Crystal & Space group & Theory & Formation energy per atom [eV atom⁻¹] & experiment \\
\hline
rock-salt LaN & Fm-3m & DFT (r2SCAN) & -1.49 & formation enthalpy -72 kcal/mol, or -1.56 eV/atom (298 K) \\
alpha-Li3BO3 & - & DFT (PBEsol) & -2.29 & - \\
iridarsenite (IrAs2) & P21/c & DFT (r2SCAN) & -0.56 & - \\
CsSbSe2 & P21/c & optB88-vdW & -0.77 & - \\
tetragonal Fe2B & I4/mcm & PBE0 & -0.16 & formation enthalpy -71.2 kJ/mol, or -0.246 eV/atom (tetragonal) \\
Li2ZrF6 & P-31m & r²SCAN+rVV10 & -3.72 & - \\
C14 HfAl2 & - & PET-OMATPES (a learned potential that was trained on r²SCAN), at its own relaxed structure and not DFT's & -0.51 & - \\
CoPS3 & C2/m & optB86b-vdW & -0.28 & - \\
Na2SiO3 & Cmc21 & PET-MAD (a learned potential that was trained on r²SCAN), at its own relaxed structure and not DFT's & -2.56 & formation enthalpy -1554.9 kJ/mol (298 K) \\
LaCu2 & P6/mmm & optB86b-vdW & -0.23 & - \\
Zn2MoO4(SeO3) & P21 & DFT-LDA & -1.72 & - \\
half-Heusler YNiSb & - & DFT (r2SCAN) & -0.99 & - \\
HgIn2S4 & Fd-3m & r²SCAN+D4 & -0.66 & - \\
alpha-V2O5 & Pmmn & DFT-LDA & -2.55 & formation enthalpy -373 kcal/mol (298 K) \\
Rb2CuCl4 & Cmce & LAK & -1.75 & - \\
Rh2Si & Pnma & r²SCAN+D4 & -0.77 & - \\
Bi4Ge3O12 & I-43d & r²SCAN0 & -1.57 & - \\
BaCuSF & P4/nmm & HSEsol & -2.28 & - \\
wurtzite AlN & P63mc & vdW-DF3-opt2 & -1.59 & formation enthalpy -76.5 kcal/mol, or -1.66 eV/atom (298 K) \\
Ba(IO3)2·H2O & C2/c & HSE06, corrected for spin-orbit coupling & -1.00 & formation enthalpy -1337 kJ/mol for Ba(IO3)2(H2O), or -1.155 eV/atom (monoclinic, 298 K) \\
hexagonal Laves phase LaOs2 & - & PET-OMat (a learned potential that was trained on PBE), at its own relaxed structure and not DFT's & -0.06 & - \\
B6P & R-3m & LAK & -0.35 & formation enthalpy -129.7 kJ/mol (298 K, from white phosphorus; uncertainty up to 25 kcal/mol; assumed Debye temperature used, vapour equilibrium) \\
tetragonal zircon BiVO4 & I41/amd & SCAN & -2.06 & - \\
tolbachite (CuCl2) & C2/m & DFT-LDA & -0.67 & formation enthalpy -220.1 kJ/mol (298 K) \\